Calculated properties

Within ωB97M-V//ωB97X-D3(BJ), the gas-phase dissociation HfMe(NMe2)⁺ → Hf(NMe2)⁺ + CH3 (remark: not checked against measurements) is found to have an E_diss at 0 K of 2.73 eV. Within ωB97M-V//ωB97X-D3(BJ), gas-phase fragmentation of the Mg(SiH₃)₂⁻ anion to Mg(SiH₃)⁻ and neutral SiH₃ (remark: not checked against measurements) is found to have an E_diss at 0 K of 1.98 eV. the gas-phase dissociation PMe2Ph⁺ → PMePh⁺ + CH3 was studied in ωB97M-V//ωB97X-D3(BJ) (remark: not checked against measurements), where its E_diss at 0 K equals 2.65 eV. Within ωB97M-V//ωB97X-D3(BJ), I⁺ formation from GeI⁺ by Ge loss in the gas phase (remark: not checked against measurements; an atom's spin-orbit lowering may be too small) is found to have an E_diss at 0 K of 5.90 eV. Within ωB97M-V//ωB97X-D3(BJ), the gas-phase dissociation HfF4(NMe3)⁺ (in loosely held pieces) → HfF3(NMe3)⁺ + F (remark: not checked against measurements) is found to have an E_diss at 0 K of 3.62 eV. Within ωB97M-V//ωB97X-D3(BJ), the dissociation of MoHF₃⁻ into MoF₃ and H⁻ in the gas phase (remark: not checked against measurements) is found to have an E_diss at 0 K of 3.17 eV. Within ωB97M-V//ωB97X-D3(BJ), the gas-phase dissociation PdCl2(PMe3)⁻ → PdCl(PMe3) + Cl⁻ (remark: not checked against measurements) is found to have an E_diss at 0 K of 1.66 eV. the gas-phase dissociation tBuOH⁺ → CH3C(CH2)(CH3)OH⁺ (rearranged) + H (parent molecule: tert-butanol) was studied in ωB97M-V//ωB97X-D3(BJ) (remark: not checked against measurements), where its E_diss at 0 K equals 0.49 eV. Within ωB97M-V//ωB97X-D3(BJ), the gas-phase dissociation Rh(O2CH)2⁺ → Rh(O2CH) + O2CH⁺ (rearranged) (remark: not checked against measurements; a ground state's spin is unsure) is found to have an E_diss at 0 K of 2.06 eV. Within ωB97M-V//ωB97X-D3(BJ), the gas-phase dissociation CF3CF=CH2⁻ → CH2CFCF2⁻ + F (parent molecule: 2,3,3,3-tetrafluoropropene) (remark: not checked against measurements; the ion is at best metastable) is found to have an E_diss at 0 K of 3.42 eV. the gas-phase dissociation Mo(MeCp)(CO)(NO)⁻ → Mo(CO)(NO) + MeCp⁻ was studied in ωB97M-V//ωB97X-D3(BJ) (remark: not checked against measurements; the double hybrid and the other functionals disagree; a ground state's spin is unsure), where its E_diss at 0 K equals 4.41 eV. Within ωB97M-V//ωB97X-D3(BJ), the gas-phase dissociation PGMEA⁻ (in loosely held pieces) → CH3OCH2CHCH3 + OAc⁻ (parent molecule: 1-methoxy-2-propyl acetate) (remark: not checked against measurements; the ion is at best metastable) is found to have an E_diss at 0 K of 0.46 eV. Within ωB97M-V//ωB97X-D3(BJ), the gas-phase H-loss channel NHF⁻ → NF⁻ + H (parent anion made up of loosely bound fragments) (remark: not checked against measurements) is found to have an E_diss at 0 K of 4.12 eV. cleavage of free SiOCl₂⁺ into SiOCl and Cl with the charge retained on the Cl fragment was studied in ωB97M-V//ωB97X-D3(BJ) (remark: not checked against measurements), where its E_diss at 0 K equals 6.73 eV. the gas-phase dissociation ReO(OMe)⁺ → Re(OMe) + O⁺ was studied in ωB97M-V//ωB97X-D3(BJ) (remark: not checked against measurements), where its E_diss at 0 K equals 12.48 eV. gas-phase fragmentation of the SnFCl⁻ anion to SnF⁻ and atomic chlorine was studied in ωB97M-V//ωB97X-D3(BJ) (remark: not checked against measurements), where its E_diss at 0 K equals 4.33 eV.